Formula, Symmetry, System, Theory, Remark, Result, lab value
wurtzite-type GaN with calcium substituted on 12.5% and hafnium on 12.5% of the cation sites, -, "fully relaxed Ga36Ca6Hf6N48 supercell, one special quasi-random structure", DFT (LDA), not checked against measurements, a-axis lattice parameter 3.281 angstrom; lattice constant c 5.203 angstrom, -
wurtzite-type Al0.67Sc0.33N with zinc substituted on 8.33% and titanium on 8.33% of the cation sites, -, "fully relaxed Al24Sc16Ti4Zn4N48 supercell, one special quasi-random structure", hybrid DFT (HSE06), not checked against measurements, a-axis lattice parameter 3.305 angstrom; lattice constant c 4.977 angstrom, -
PtIn2, Fm-3m, -, DFT (r2SCAN), -, a-axis length 6.405 angstrom, a = 6.36 Å (CaF2 type)
alpha-lanthanum, -, -, DFT (r2SCAN), the structure isn't fully relaxed; the lattice has imaginary phonons at 295 K in one or more functionals, a-axis length 3.784 angstrom; lattice parameter c 12.056 angstrom, a = 3.77 Å (hcp)
Heusler AlCu2Zr, -, -, RPBE, -, a-axis length 6.3019 angstrom, a = 6.215 Å (Cu2MnAl type)
"Sc-doped layered hexagonal GaN (8.33% of cation sites, layers held flat)", -, "-3% biaxial strain relative to the wurtzite phase's (0001) plane, one Ga44Sc4N48 SQS cell", DFT (PBEsol), not checked against measurements, a-axis lattice parameter 3.114 angstrom; lattice constant c 5.863 angstrom, -
"wurtzite GaN doped with Sc (16.7% of all cation sites), with the dopants filling adjacent c-planes in sequence", -, "no external stress, supercell composition Ga40Sc8N48", DFT (PBEsol), -, a-axis lattice parameter 3.230 angstrom; lattice constant c 5.236 angstrom, -
wurtzite Zn0.67Mg0.33O with La on 12.5% of the cation sites and compensating vacancies on 6.25% of the cation sites, -, "stress-free, one quasi-random Zn23Mg16La6O48 cell", DFT (PBEsol), not checked against measurements, a-axis lattice parameter 3.333 angstrom; lattice constant c 5.144 angstrom, -
wurtzite AlN alloyed with Zn at 2.08% of the metal sites and O at 2.08% of the non-metal sites, -, "fully relaxed Al47ZnN47O supercell, one special quasi-random structure", DFT (LDA), not checked against measurements, a-axis lattice parameter 3.090 angstrom; lattice constant c 4.949 angstrom, -
"polar orthorhombic (Pca21) Hf0.5Zr0.5O2 with Al on 12.5% of the cation sites, Ge on 6.25% of the cation sites and compensating vacancies on 3.12% of the O sites", -, "stress-free, one quasi-random Hf13Zr13Al4Ge2O62 cell", DFT (PBEsol), not checked against measurements; the polar phase is strongly distorted, a-axis lattice parameter 5.264 angstrom; lattice constant b 4.965 angstrom; lattice constant c 5.050 angstrom, -
wurtzite-type AlN with calcium substituted on 4.17% and silicon on 4.17% of the cation sites, -, "fully relaxed Al44Ca2Si2N48 supercell, one special quasi-random structure", DFT (LDA), not checked against measurements, a-axis lattice parameter 3.106 angstrom; lattice constant c 4.968 angstrom, -
perovskite CaTiO3 supercell of 8 formula units with 1 Ti replaced by Mg and another 2 by Ta, -, "zero-stress geometry in P1, lowest-energy atomic arrangement found, axes chosen so that apc ≤ bpc ≤ cpc", r²SCAN+rVV10, not checked against measurements, "cell length a 3.830 angstrom; lattice parameter b 3.842 angstrom; lattice parameter c 3.856 angstrom; volume per f.u. 56.75 Å^3; average cation–anion–cation bond angle between linked octahedra 152.4 °; maximum absolute deviation of the lattice angles α, β, γ from 90° 1.3 °", -
bulk CsCl-type RuAl, -, free of mechanical stress, r²SCAN+rVV10, not checked against measurements, lattice constant a 2.981 Å, -
wurtzite-type AlN with zinc substituted on 25% and titanium on 25% of the cation sites, -, "fully relaxed Al24Zn12Ti12N48 supercell, one special quasi-random structure", DFT (r2SCAN), not checked against measurements, a-axis lattice parameter 3.196 angstrom; lattice constant c 5.073 angstrom, -
anatase TiO2 with 1 Te for Ti in 16 formula units, -, "stress-free, space group P-4m2, the ideal anatase cell's axes a ≤ b", DFT (LDA), not checked against measurements; functionals give different space groups, cell length a 3.766 angstrom; lattice parameter b 3.766 angstrom; lattice parameter c 9.556 angstrom; volume per f.u. 33.88 Å^3, -
wurtzite AlN with Y on 33.3% of the cation sites, -, "(0001) film at +3% biaxial strain, one quasi-random Al32Y16N48 cell", DFT (PBEsol), not checked against measurements, a-axis lattice parameter 3.451 angstrom; lattice constant c 4.974 angstrom, -